Simulation summary

Calculations on tin platinum selenide (Sn2PtSe6) (P-3m1, No. 164) (uniaxial [11-20] strain of -2.4%) with PBE+D3(BJ) yield a mean atomic volume of 23.3 Å^3/atom.

With MACE-MPA-0+D3(BJ) (machine-learned potential), we obtain for ordered In0.75Ga0.25Te0.25Se0.75 (P3m1, No. 156) (uniaxial [11-20] strain of +1%) a mean atomic volume of 30.1 Å^3/atom.